Simulation summary

compound	symmetry	system	theory	remark	result
Cr1 W2	No. 63	-	MACE-MPA-0 (machine-learned potential)	-	formation enthalpy 0.07 eV/atom
(010)-oriented Ce1 O4 Sr2 surface	No. 55	15.4 Å film	hybrid DFT (HSE06)	-	avg. NN distance r_NN 2.283 Å; vertical distance between the film's topmost and bottommost nuclei 14.01 Å; minimum interatomic distance 2.141 Å
Ru3 V1	-	(111) thin film, about 9 Å thick, with Ir for the outermost Ru	hybrid DFT (HSE06)	doubtful	density of states within about 0.2 eV of the Fermi energy 0.722 states/eV per atom
Au1 H1 S1	No. 39	two-dimensional crystal, 1 layer	optB88-vdW	-	CBM depth below vacuum 2.69 eV
O7 Sn2 Zn3	No. 36	neutral hydrogen in an interstitial position (H_i), 48-atom cell	DFT (r2SCAN)	-	displacement d_max of the most displaced host atom 0.359 Å
Pt3Pd	P63/mmc	(0001) surface, 4.6 Å film	hybrid DFT (HSE06)	doubtful: it includes the strain energy of another functional's geometry	E_surf 1.35 J m-2
Cu1 Ge1 Ni5 Sc2	No. 8	-	SevenNet-0 (machine-learned potential)	-	formation enthalpy -0.45 eV/atom
Ca1 Mg4 Sn3	No. 123	cadmium-on-magnesium substitution (CdMg), 6.25% Cd	HSE12s	-	density of states within about 0.4 eV of the Fermi energy 0.183 states/eV per atom
TiVO3	R-3	Co substituting for Ti, 1 in 8	vdW-DF-cx	doubtful: the moment doesn't fit the electron count, so bands are partly filled on this k-mesh	net spin magnetisation per cell 2.215 Bohr magnetons; largest local magnetic moment (spin contribution) 1.957 Bohr magnetons
(11-20)-oriented Cr1 Na1 Se2 surface	No. 160	9.3 Å film	HSE03	-	CBM depth below vacuum 4.20 eV
(110)-oriented Fe1 Pt1 Sb2 Ti2 surface	No. 122	4.3 Å film	hybrid DFT (HSE06)	-	computed band-gap energy 0.92 eV
Br6 Tl2 Zr1	No. 148	two-dimensional crystal, 1 layer	r2SCAN+rVV10	-	computed band-gap energy 3.01 eV